Calculated properties

a-InGaZnO$_{4}$ (cooling rate 3 K/ps), Zn atom (bonded to 3 O; to 4 O without the defect; 3.18 Å from the defect) at interstitial H (charge -1; as a hydroxyl; nearest metals In at 2.5 Å, In at 2.5 Å, In at 2.7 Å, Zn at 2.8 Å and Zn at 2.8 Å) by r2SCAN (remark: such values missed their lab check; a learned potential made the glass; it may ionize in a larger cell; metals trap two of the electrons, and in HSE06 such forms are almost never as stable as charge +1; includes a lasting rearrangement of the glass) → zinc-67 quadrupolar coupling C_Q 47.3 MHz, quadrupolar asymmetry 0.47